Simulation summary

r2SCAN with spin–orbit coupling run on K3CdH5 (I4/mcm) finished: valence spin splitting = 0.00 meV, valence spin splitting coefficient α = 0.00 eV Å, conduction spin splitting = 0.00 meV, conduction spin splitting coefficient α = 0.00 eV Å
r2SCAN run on Ti2Ir3Pt3 (Pmmm, orthorhombic) finished: mean Bader charge (Ti) = 1.67 e, mean Bader charge (Ir) = -0.50 e, mean Bader charge (Pt) = -0.61 e
r2SCAN run on URu2Zn (P4/mmm, tetragonal) finished: quadrupole coupling size (Zn) = 0.675 MHz, highest NQR line (Zn) = 0.203 MHz
r2SCAN run on EuGa2 (Imma, orthorhombic) (remark: metallic, and in good metals electrons carry most of the heat) finished: bulk over shear modulus = 1.51, longitudinal sound speed = 3.76 km/s, transverse sound speed = 2.23 km/s, mean sound speed = 2.47 km/s, Debye temperature = 262 K, minimum lattice thermal conductivity = 0.58 W/(m K)